{"compound": "Cd2Hg2ZnS5", "space_group": "I-4m2", "system": "biaxially strained by -1.5% in the (001) plane, cell otherwise fixed", "method": "hybrid DFT (HSE06)", "mean distance to the nearest neighbour [Å]": 2.472, "shortest distance from S to its first shell of neighbours [Å]": 2.361, "longest distance from S to its first shell of neighbours [Å]": 2.532}
{"compound": "Al3BN2P2", "space_group": "P-4m2", "method": "DFT-PBEsol", "bulk modulus [GPa]": 151}
{"compound": "TiNb2Co6Ga3", "space_group": "Immm", "method": "DFT (r2SCAN)", "density [g/cm³]": 8.658, "mean distance to the nearest neighbour [Å]": 2.537, "lattice constant a [Å]": 4.160, "lattice constant b [Å]": 5.886, "lattice constant c [Å]": 12.48, "mean distance from Ti to its 8 nearest neighbours [Å]": 2.539}
{"compound": "NbPd2Zn", "space_group": "I4/mmm", "method": "DFT-PBEsol", "volume [Å³ per atom]": 14.8}
{"compound": "γ-cesium lead triiodide", "space_group": "Pnma", "system": "under uniaxial strain of -0.8% in the [100] direction", "method": "DFT-PBEsol", "lowest optical phonon at the zone centre (negative if imaginary) [cm⁻¹]": 16.82}
{"compound": "BaPdSn3", "space_group": "Fmm2", "method": "rev-vdW-DF2", "volume [Å³ per atom]": 28.5}
{"compound": "SrMgGaAl2", "space_group": "Imm2", "method": "TPSS", "formation energy [eV per atom]": -0.27}
{"compound": "full-Heusler ZrRu2Sn", "method": "r2SCAN+SOC", "density of states within about 0.2 eV of the Fermi level [states/eV per atom]": 0.093}
{"compound": "Li2CdSiSeTe3", "space_group": "Cm", "method": "DFT-PBEsol", "bulk modulus [GPa]": 31}
{"compound": "RbScZnBrCl5", "space_group": "P1", "method": "DFT-PBEsol", "remark": "doubtful", "hole mass (harmonic mean over directions) [m_e]": 3.393}
{"compound": "LiMgZn3Al", "space_group": "R3m", "method": "DFT-PBEsol", "highest zone-centre vibration of the computed cell [cm⁻¹]": 375.1, "energy of mixing from Mg2Zn3Al and Li2Zn3Al in the R-3m structure [meV/atom]": -19.82}
{"compound": "In2Ga4AlP7", "space_group": "Imm2", "method": "PET-MAD-S 1.6 (machine-learned potential)", "remark": "without LO-TO splitting", "highest zone-center phonon [cm⁻¹]": 447}
{"compound": "Mg2SnGe2O8", "space_group": "C2/m", "method": "DFT-PBEsol", "volume [Å³ per atom]": 11.0}
{"compound": "Ba2RuZnO6", "space_group": "Fm-3m", "method": "PBEsol+DMFT", "remark": "not the ground state", "largest lasting moment of a d shell in the paramagnet [μB]": 1.393, "largest instantaneous moment of a d shell [μB]": 2.081, "mass enhancement of the quasiparticles": 2.123}
{"compound": "Cu2Ga2STe3", "space_group": "C2", "system": "ε_biax = -1% in the (001) plane", "method": "hybrid DFT (HSE06)", "remark": "without LO-TO splitting", "highest zone-center phonon [cm⁻¹]": 319}
{"compound": "Li3AgI4", "space_group": "I-42m", "method": "r2SCAN+SOC", "hole mass (harmonic mean over directions) [m_e]": 0.780}